Computed values

crystal, space group, functional, remark, result
AlB2-type TiB2, P6/mmm, hybrid DFT (HSE06), -, density of states within about 0.4 eV of the Fermi level 0.113 states/eV per atom
SrAg5, No. 216, DFT (PBEsol), -, density of states within about 0.4 eV of the Fermi level 0.450 states/eV per atom
Co2Ni4AlGe5, No. 139, hybrid DFT (HSE06), -, density of states within about 0.4 eV of the Fermi level 0.264 states/eV per atom; spin polarisation near the Fermi level 3.60 %; largest spin moment on one atom 1.251 μB
In3Al3N2As4, No. 156, rMS-RPBEl, -, density of states within about 0.4 eV of the Fermi level 0.093 states/eV per atom
TiTa2V3N6, No. 156, DFT (LDA), -, density of states within about 0.4 eV of the Fermi level 0.345 states/eV per atom
TaNbPt2S6Se2, Cm, DFT (LDA), -, density of states within about 0.4 eV of the Fermi level 0.426 states/eV per atom
ZrTi4VN6, No. 146, optB86b-vdW, -, density of states within about 0.4 eV of the Fermi level 0.457 states/eV per atom
Cr2FeCoAl8, No. 139, HISS, not the ground state, density of states within about 0.4 eV of the Fermi level 0.208 states/eV per atom; spin polarisation near the Fermi level -68.56 %; largest spin moment on one atom 2.529 μB
TaCo2Ga, No. 139, hybrid DFT (HSE06), -, density of states within about 0.4 eV of the Fermi level 0.251 states/eV per atom; spin polarisation near the Fermi level 7.74 %; largest spin moment on one atom 1.357 μB
WMo2Cr, No. 99, DFT (LDA), -, density of states within about 0.4 eV of the Fermi level 0.686 states/eV per atom
BaCaIrAgN, Imma, r2SCAN-L, -, density of states within about 0.4 eV of the Fermi level 0.388 states/eV per atom; energy of mixing from Ba2IrAgN and Ca2IrAgN in the P4/mmm structure 62.85 meV/atom
MnPt2Ni2, No. 12, r2SCAN+rVV10, -, density of states within about 0.4 eV of the Fermi level 0.895 states/eV per atom; spin polarisation near the Fermi level -38.62 %; largest spin moment on one atom 3.668 μB
Ta4Nb4NiPd3, No. 107, DFT (r2SCAN), -, density of states within about 0.4 eV of the Fermi level 0.758 states/eV per atom
WNb3Se4Te4, P3m1, r2SCAN+rVV10, -, density of states within about 0.4 eV of the Fermi level 0.623 states/eV per atom
CuS, No. 216, hybrid DFT (HSE06), doubtful: it relaxed to a cell whose proportions differ from the given one's by over 8%, density of states within about 0.4 eV of the Fermi level 0.618 states/eV per atom; highest zone-centre vibration of the computed cell 288.0 cm⁻¹
Ba2LaPt3Sn3, R32, DFT (r2SCAN), -, density of states within about 0.4 eV of the Fermi level 0.669 states/eV per atom; highest zone-centre vibration of the computed cell 176.0 cm⁻¹
ZrSn3Te8, No. 166, HSE06+D3(BJ), -, density of states within about 0.4 eV of the Fermi level 0.393 states/eV per atom; shear modulus (Hill average) 14.50 GPa; Young's modulus (Hill average) 39.04 GPa; elastic constant C11 69.53 GPa; elastic constant C12 35.62 GPa; elastic constant C13 27.24 GPa
LaNi2Si2, No. 139, DFT (PBEsol), -, density of states within about 0.4 eV of the Fermi level 0.811 states/eV per atom; highest zone-centre vibration of the computed cell 342.1 cm⁻¹
Mg2Ru2O8ClF, Cm, DFT (PBEsol), -, density of states within about 0.4 eV of the Fermi level 0.502 states/eV per atom; spin polarisation near the Fermi level 40.89 %; highest zone-centre vibration of the computed cell 922.8 cm⁻¹; largest spin moment on one atom 0.405 μB
Ir2CdGa, No. 65, DFT (LDA), -, density of states within about 0.4 eV of the Fermi level 0.457 states/eV per atom
Ga2B2N2SbAs, No. 8, DFT (PBEsol), -, density of states within about 0.4 eV of the Fermi level 0.088 states/eV per atom; shear modulus (Hill average) 78.38 GPa; Young's modulus (Hill average) 194.5 GPa; highest zone-centre vibration of the computed cell 842.9 cm⁻¹; energy of mixing from GaBNSb and GaBNAs in the P3m1 structure 20.10 meV/atom; Poisson's ratio (Hill average) 0.241
YAgAuIn, No. 119, r2SCAN+rVV10, -, density of states within about 0.4 eV of the Fermi level 0.353 states/eV per atom
YTiN2, No. 12, AM05, -, density of states within about 0.4 eV of the Fermi level 0.337 states/eV per atom
Sc5TiIn2N2, I4/mmm, DFT (r2SCAN), -, density of states within about 0.4 eV of the Fermi level 0.520 states/eV per atom; energy of mixing from Ti3InN and Sc3InN in the Pm-3m structure 20.55 meV/atom